First-principles data

Task: estimate the HSE06 result for ZnScGaO4 [R3m].
Answer: calculated least direct gap 4.21 eV